Calculated properties

Sn interstitial in a-LaAlO3, charge state q = +1, lowest-energy site per supercell, averaged over supercells
functional: r2SCAN
remark: a learned potential made the glass
Bader charge on the Sn atom: 0.76 e
M_tot: 1 μB